Calculated properties

crystal & space group & theory & result \\
\hline
La2O2(CN2) & Fmm2 & DFT (r2SCAN) & theoretical density 5.32 g/cm3; energy relative to competing phases 62 meV atom⁻¹; cohesion energy 6.66 eV atom⁻¹ \\
KGe₂I₅ & #140 & r2SCAN+rVV10 & net magnetization 0.00 Bohr magnetons per atom \\
sulvanite-type Cu₃TaTe₄ & - & r2SCAN+rVV10 & static dielectric constant κ 9.2 \\
SbBr₃ & #194 & r2SCAN+D4 & minimum VB1–VB2 splitting over states near the VBM 0.04 eV; hole effective mass in the lightest direction 0.36 mₑ; effective hole mass mh* along the direction of largest mass 6.08 mₑ; energy separation between the highest and second-highest valence bands at the VBM k-point 0.32 eV; electron DOS effective mass m*_DOS (limited) 2.14 mₑ \\
cubic CaF₂ & - & DFT (r2SCAN) & net magnetization 0.00 Bohr magnetons per atom \\
lithium nickel manganese oxide (Li₃NiMnO₅) & #13 & derived from harmonic phonons (r2SCAN+U, with PBEsol+U's Born charges) & harmonic volumetric heat capacity at 298 K (r2SCAN+U) 3.65 MJ/(m³·K) \\
Ti₂MoCd intermetallic & #123 & anisotropic Eliashberg theory in PBEsol & anisotropic Eliashberg Tc 1.3 K \\
Hg2SO4 & Pmma & r2SCAN+D4 & minimum VB1–VB2 splitting over states near the VBM 0.71 eV; hole effective mass in the lightest direction 0.28 mₑ; effective hole mass mh* along the direction of largest mass 1.18 mₑ; energy separation between the highest and second-highest valence bands at the VBM k-point 0.84 eV; average in-plane hole effective mass 0.41 mₑ \\
NH₄GaF₃ & #225 & r2SCAN+D4 & theoretical density 2.85 g/cm3; energy relative to competing phases 74 meV atom⁻¹ \\
KHg & P-1 & DFT (r2SCAN) & net magnetization 0.00 Bohr magnetons per atom \\
strontium calcium titanium oxide (SrCaTi₂O₆) & #31 & r2SCAN+rVV10 & cell volume per atom 11.5 Å³ per atom \\
cesium niobium tin bromide (Cs₂Nb₃Sn₅Br) & #187 & DFT (r2SCAN) & cell volume per atom 36.5 Å³ per atom \\
sodium aluminum telluride (NaAlTe₂) & #122 & DFT (r2SCAN) & theoretical density 3.74 g/cm3; cohesion energy 3.14 eV atom⁻¹ \\
Li₂MgGa intermetallic & #216 & DFT (r2SCAN) & computed VBM–CBM gap 0.00 eV \\
PaGeSb & #129 & DFT (r2SCAN) & spin polarization of the current (negative for minority spin) 0.0 %; ωp,min over all directions 2.35 eV; maximum plasma frequency over all directions 3.92 eV; product of bulk resistivity and electron mean free path 21.0 10⁻¹⁶ Ω m²; (ρλ)_min (best transport axis) 16.8 10⁻¹⁶ Ω m²; highest ρλ among the transport axes 42.5 10⁻¹⁶ Ω m² \\
silver lutetium sulfide (AgLuS₂) & #164 & DFT (r2SCAN) & theoretical density 6.97 g/cm3; energy relative to competing phases 25 meV atom⁻¹; cohesion energy 4.76 eV atom⁻¹ \\
KTl(SeH)₂ & #87 & DFT (r2SCAN) & averaged effective mass of the heavier carrier type (electron or hole) 0.85 mₑ \\
palladium bromide (PdBr₂) & #58 & HSE06+D3 & computed VBM–CBM gap 1.81 eV \\
BiTeI & P3m1 & r2SCAN+rVV10 & cell volume per atom 38.6 Å³ per atom \\
Na₂BaSiO₄ & #121 & DFT (r2SCAN) & formation energy -2.68 eV atom⁻¹ \\
Hf2O(PO4)2 & Cmce & hybrid DFT (HSE06) & formation energy -3.02 eV atom⁻¹ \\
Rb2MgH2F2 & I4/mmm & DFT (r2SCAN) & formation energy -1.82 eV atom⁻¹ \\
sodium thallium fluoride (NaTl₂F₃) & #139 & DFT (r2SCAN) & theoretical density 7.13 g/cm3; energy relative to competing phases 59 meV atom⁻¹; cohesion energy 3.49 eV atom⁻¹ \\
Ag₃Sn intermetallic & #139 & DFT (r2SCAN) & net magnetization 0.00 Bohr magnetons per atom \\